| Formula | Space group | Case | Theory | Result | lab value |
|---|---|---|---|---|---|
| triclinic Au2 O5 Ti1 Zr1 | P1 | - | r²SCAN+U | formation enthalpy -2.4 eV/atom | - |
| rhombohedral H4 O1 Sc2 | R3m | - | DFT-HSE06 | calculated VBM–CBM gap 0.6 eV | - |
| tetragonal B2 Be1 Fe5 | I4/mcm | (1 0 0) slab | DFT-r2SCAN | surface formation energy 3.0 J/m² | - |
| CoPtGa2Te6 | P21/m | - | the learned potential PET-OMat, at its own relaxed structure and not DFT's | MLIP-relaxed volume 29.18 Å3/atom; formation energy from a machine learning potential at its own optimized geometries -0.308 eV/atom; ML-potential decomposition energy (negative if stable, all structures relaxed with the same potential) 34 meV per atom | - |
| Ba4CoS5 | P4/nmm | - | DFT-r2SCAN | largest atomic magnetic moment 2.19 Bohr magnetons; magnetic polarization J 0.00 T; Fermi-level spin polarization magnitude 0.00 %; ferromagnetic stabilization energy relative to the lowest competing magnetic order -127 meV per magnetic atom | - |
| orthorhombic O1 Zr3 | Pnna | - | DFT-r2SCAN | formation enthalpy -1.5 eV/atom | - |
| tetragonal Mn9 Nb5 Sn5 Ti1 | I-4 | double counting: fixed, bands: r2scan, kelvin: 600 | r²SCAN+DMFT at 600 K with a fixed double counting | proportion of states on the magnetic ions at the poorer edge of the DMFT band gap, defined as 0 if the gap is absent or set by a broad band 0.00 % | - |
| orthorhombic Ca1 Hf2 O6 Sr1 | Pmc21 | - | DFT-r2SCAN | bulk elastic modulus 167 GPa | - |
| monoclinic Co5 Ni2 | C2/m | (1 1 1) slab | DFT-r2SCAN | WF 4.5 eV | - |
| GaNbO3 | P-1 | - | DFT-r2SCAN | formation enthalpy -2.2 eV/atom | - |
| rhombohedral Co3 Hf1 Mn1 Sc1 | R3m | (0001) slab | r²SCAN+rVV10 | surface formation energy 2.5 J/m² | - |
| orthorhombic As1 La5 Ni2 | Pna21 | - | DFT-r2SCAN | volume per atom 27 Å3/atom | - |
| tetragonal La2 O5 V1 | I41/amd | - | r²SCAN+U | largest atomic magnetic moment 0.73 Bohr magnetons; magnetic polarization J 0.00 T; ferromagnetic stabilization energy relative to the lowest competing magnetic order -1 meV per magnetic atom | - |
| hexagonal Mo1 Se4 Tl2 | P-62m | - | DFT-r2SCAN | D_calc 6.79 g cm⁻³; signed distance to the hull of all other phases (positive above) 239 meV per atom; cohesive energy per atom 3.14 eV/atom; N(E_F) 0.56 per eV per atom | - |
| orthorhombic Ga1 O6 Sb1 Ti1 | Fdd2 | - | r²SCAN+rVV10 | formation enthalpy -2.4 eV/atom | - |
| CaAg4O3 | P-1 | - | DFT-r2SCAN | formation enthalpy -0.9 eV/atom | - |
| hexagonal Cu3 Ni1 O5 | P63/mmc | - | r²SCAN+U | net spin moment 0.1 μ_B/atom | - |
| monoclinic Ca4 O5 Sn1 | P21/m | - | DFT-r2SCAN | D_calc 4.06 g cm⁻³; signed distance to the hull of all other phases (positive above) 71 meV per atom; cohesive energy per atom 5.40 eV/atom | - |
| monoclinic F3 Sb1 | Cm | no spin | r²SCAN+rVV10 | D_calc 5.04 g cm⁻³; cohesive energy per atom 3.87 eV/atom | F3 Sb1 (Ama2): density = 4.38 g/cm³ (288 to 298 K), cohesive energy = 3.66 eV per atom (heats of formation) |
| trigonal Ba1 In2 Mg2 N4 | P3m1 | - | DFT-r2SCAN | calculated lowest direct bandgap 0.93 eV | - |
| triclinic Ag3 Ru1 S8 | P1 | - | optB86b-vdW | formation enthalpy 0.0 eV/atom | - |
| triclinic Fe4 S3 | P-1 | - | r²SCAN+rVV10 | formation enthalpy -0.4 eV/atom | - |
| orthorhombic Fe1 W1 | Cmmm | - | DFT-r2SCAN | D_calc 14.36 g cm⁻³; signed distance to the hull of all other phases (positive above) 198 meV per atom; cohesive energy per atom 6.12 eV/atom; N(E_F) 0.65 per eV per atom | - |
| ScNiAl2 | Cmcm | (170) surface, no spin | DFT-r2SCAN | surface formation energy 1.8 J/m² | - |